With DFT-PBEsol, we obtain for MgHgCdS3 [P3m1] (remark: doubtful) a static dielectric constant κ of 12.0.
With DFT-PBEsol, we obtain for Rb3Cl2Br [P-3m1] a static dielectric constant κ of 5.4.
Calculations on rock-salt MgS [Fm-3m] with DFT-PBEsol yield a static dielectric constant κ of 14.5. When it is measured, the static permittivity is 11 (rock salt).
With DFT-PBEsol, we obtain for La₃CuPbS₇ [P6₃] (remark: doubtful) a static dielectric constant κ of 20.0.
With DFT-PBEsol, we obtain for TiSi3O8 [Cmmm] a static dielectric constant κ of 22.7.
Calculations on ScInAl₂O₆ [Cm] with DFT-PBEsol yield a static dielectric constant κ of 20.0.
With DFT (r2SCAN), we obtain for Li₃GaN₂ (lithium gallium nitride) [Ia3̄] (-2% (110) biaxial strain) a static dielectric constant κ of 10.2.
Calculations on O3-sodium cobalt oxide [R3̄m] (ε_[11̄00] = -0.5%, uniaxial) with DFT-PBEsol (remark: doubtful) yield a static dielectric constant κ of 11.0.